EAM (force field) predicts that Mo5Ag (C2/m) (remark: without LO-TO splitting) has a maximum zone-center phonon frequency (no LO-TO splitting) of 266 cm^-1. SCAN+rVV10 predicts that a neutral Cu-on-Ga antisite defect (CuGa) (4-fold site) in Ca3Cu8Ga3 (P-1, No. 2) (28-atom cell, from the pure elements) (remark: doubtful: it includes the strain energy of another functional's geometry) has a formation energy E_f of 0.9 eV. DFT (PBEsol) gives U2Co2Al (P4/mbm, No. 127) a calculated E_gap of 0.0 eV. BEEF-vdW predicts that the (001) surface of Mg5In6Al (Immm, No. 71) (6.8 Å film) (remark: doubtful: it includes the strain energy of another functional's geometry) has a surface energy σ of 0.6 J m-2.